First-principles data

compound  symmetry  system  theory  remark  substitution energy [eV]
BaAgBi  P63/mmc  Ca substituting for Ba, 1 in 8  hybrid DFT (HSE06)  doubtful: it includes the strain energy of another functional's geometry  0.73
Zr<sub>2</sub>NbSe<sub>6</sub>  -  Te<sub>Se</sub> (next to 1 Nb and 2 Zr) in a sheet, 1 in 18  r²SCAN+D3(BJ)-ATM  -  0.80
hexagonal trititanium aluminide  P6<sub>3</sub>/mmc  Rh<sub>Al</sub>, 1 in 6  hybrid DFT (HSE06)  doubtful: it includes the strain energy of another functional's geometry  0.60
B2 ruthenium aluminide  -  Mo<sub>Al</sub>, 1 in 16  DFT (r2SCAN)  -  0.56